DFT results

Task: estimate the r2SCAN+rVV10 result for VTe5 [Cmcm].
Answer: volume 31.6 Å³ per atom